Calculated properties

CuPAsN [C2, #5] by DFT-HSE06 (remark: doubtful: it includes the strain energy of another functional's geometry) => ΔE_mix vs. I-42d CuPN2 and I-42d CuPAs2 202.7 meV per atom
Cu4P4As3N5 [P1] by DFT-HSE06 (remark: doubtful: it includes the strain energy of another functional's geometry) => ΔE_mix vs. I-42d CuPN2 and I-42d CuPAs2 200.2 meV per atom